[ωB97M-V/SMD//B3LYP-D4 with 12 explicit outer waters] aqueous [La(C2H4O7P2)(H2O)5]⁻, dodecahedral, singlet, ligand bound by 3 phosphoryl O, protonated at alcohol O; ligand, in any protonation state: 1-hydroxyethane-1,1-diphosphonate: total intrinsic atomic orbital charge on the outer waters = -0.32 e